Simulation summary

formula; symmetry; system; method; result
NaLaTiSnO₆; P4mm; 1/1 superlattice; DFT-PBEsol; average volume per atom 12 Å³ per atom
NiPd; P4/nmm; 2/2 superlattice; MEAM (force field); B0 188 GPa
ordered AlSb₀.₂₅As₀.₇₅; P3m1; -; DFT-r2SCAN; electron band mass 0.17 mₑ
BiSbSe₂Te; -; nanosheet, parallel bilayer, Se-on-Sb stacking; PBE+D3(BJ); CBM depth below vacuum 4.6 eV